{"formula": "4H-SiC", "case": "As–Be defect pair (As_Si–Be_Si), 4H polytype, charge 0, spin 1/2, on the hexagonal site of Si and the quasi-cubic site of Si, about C1 symmetry, nucleus: C with 1 Be at 1.82 Å and 3 Si at 1.84 to 1.86 Å, 3.2 Å from the atom with the most spin", "xc": "r²SCAN on HSE06 geometries", "net spin within the atom's Voronoi cell [electrons]": 0.057}